Crystal & System & Functional & Remark & Nuclear quadrupole coupling constant C_Q of ¹⁷O [MHz] \\
\hline
amorphous InGaZnO4 & O atom (bonded to 2 In and 1 Ga; 3.59 Å from the defect) at an O vacancy holding two H (charge +2; as one H on metal and a hydroxyl; the missing O was bonded to 3 In and 1 Zn; nearest metals In at 1.8 Å, Zn at 2.0 Å, In at 2.4 Å, In at 2.6 Å and Ga at 3.5 Å) & LAK on r2SCAN geometries & such values missed their lab check; a learned potential made the glass; includes a lasting rearrangement of the glass & 5.45 \\